## initially bare CoSi2(111), ending in a Si-Co-Si trilayer, after adsorbing 8.2 O per nm², 1.10 nm² cell
r2SCAN+rVV10 results
remark: a rebuilt layer, which a real surface needn't reach; from a provisional projection
ICOHP(O-Si), mean for added O bonded to 2 Si: -8.13 eV
ICOBI_avg (O–Si) for added O with 2 O–Si bonds: 0.73